Computed values

SnSi4C2Ge3(100) slab (Imm2, #44), 5.2 Å thick film by GAM => density of states within about 0.2 eV of the Fermi energy 0.381 states/eV per atom
Sn3SeTe2 (P-3m1, #164), P replacing Se (PSe), 1 out of 4 by HSE06 (remark: doubtful: it includes the strain energy of another functional's geometry) => substitution energy E_sub 1.2 eV
LaFAt2 (R3m, #160), 2D sheet, thickness 1 layer by rVV10 => energy of cleavage 0.3 J/m^2
Zn3Al2O6 (R3m, #160), neutral Zn vacancy defect (VZn) (site 1 of 3), 44-atom host supercell by r2SCAN => average nearest-neighbor outward relaxation at the defect site 0.114 Å, maximum change in position of a host atom 0.121 Å
Zr2Pt3Se10 (C2/m), sheet, 1 layer by r²SCAN+D3(BJ) => E_vac − E_VBM 5.6 eV
Ga3Al2As3Sb2 (Cm, #8), Si replacing As (SiAs) (next to 1 Al and 3 Ga), 1 out of 9 by HSE06 => calculated largest eigenvalue gap in the neighborhood of the Fermi level 1.329 eV, calculated electronic gap between occupied and empty levels 0.000 eV
TiVC(110) slab (I-42d, #122), 7.3 Å thick film by WC (remark: doubtful: the cells may be in different spin or electronic states, so their differences needn't come from the stated change) => work function 2.5 eV
AuGaS2 (R-3m, #166), As replacing S (AsS), 1 out of 14 by MACE-MPA-0 (machine-learned potential) => substitution energy E_sub 1.3 eV
Ta2TiO6 (C2/m, #12) by mBEEF => density of states within about 0.4 eV of the Fermi energy 0.328 states/eV per atom, spin polarization ratio near the Fermi energy 56.14 %, largest single-site spin moment (m_max) 1.126 μ_B
MoCo2Ni (I-4m2) by optB86b-vdW => magnetic moment 0.3 μB/atom
Y4ScAg5(110) slab (P4/mmm, #123), 9.9 Å thick film by HSEsol => work function 3.3 eV
Fe2Ni3Al3 (Amm2, #38) by EAM (force field) => volume per atom 13 Å³ per atom